Simulation summary

## CuAlTeSe (Cc)
r2SCAN+rVV10 results
crystal density: 5.12 g/cm³
E_compound − E_competing phases: 15 meV per atom
cohesive energy: 3.82 eV/atom

## Ge₂Ni₂U (I4/mmm)
DFT (r2SCAN) results
crystal density: 10.30 g/cm³
E_compound − E_competing phases: 13 meV per atom
cohesive energy: 5.03 eV/atom
DOS at EF: 0.54 per eV per atom

## LiMnO₄·3H₂O (P6₃mc)
r2SCAN+rVV10 results
crystal density: 2.28 g/cm³
E_compound − E_competing phases: 46 meV per atom
cohesive energy: 3.87 eV/atom
observed: density 2.06 g/cm³ (hexagonal, 298 K)

## BaCd (Pm-3m)
DFT (r2SCAN) results
crystal density: 5.41 g/cm³
E_compound − E_competing phases: -22 meV per atom
DOS at EF: 0.70 per eV per atom

## BiCaCu (F4̄3m)
DFT (r2SCAN) results
crystal density: 7.09 g/cm³
E_compound − E_competing phases: 64 meV per atom
cohesive energy: 3.32 eV/atom
DOS at EF: 0.02 per eV per atom

## GaNiZr (P6̄2c)
DFT (r2SCAN) results
crystal density: 7.82 g/cm³
E_compound − E_competing phases: -45 meV per atom
cohesive energy: 5.09 eV/atom
DOS at EF: 0.35 per eV per atom

## ordered CuAlTe₁.₅Se₀.₅ (C2)
r2SCAN+rVV10 results
crystal density: 5.23 g/cm³
E_compound − E_competing phases: 13 meV per atom
cohesive energy: 3.72 eV/atom

## cubic K2TeBr6 (Fm-3m)
r2SCAN+rVV10 results
crystal density: 3.80 g/cm³
E_compound − E_competing phases: 23 meV per atom
cohesive energy: 2.60 eV/atom

## GdNi2B2 (I4/mmm)
DFT (r2SCAN) results
crystal density: 8.12 g/cm³
E_compound − E_competing phases: 109 meV per atom
cohesive energy: 5.58 eV/atom
DOS at EF: 0.46 per eV per atom

## Ni₅P₂Th (Immm)
DFT (PBEsol) results
crystal density: 9.31 g/cm³
E_compound − E_competing phases: 9 meV per atom
DOS at EF: 0.81 per eV per atom

## Ba₃Ni₂O₆ (I4/mmm)
DFT (r2SCAN) results
crystal density: 6.32 g/cm³
E_compound − E_competing phases: 94 meV per atom
cohesive energy: 5.00 eV/atom
DOS at EF: 0.35 per eV per atom

## TiNb2C2 (R-3m)
DFT (r2SCAN) results
crystal density: 6.83 g/cm³
cohesive energy: 7.32 eV/atom
DOS at EF: 0.228 per eV per atom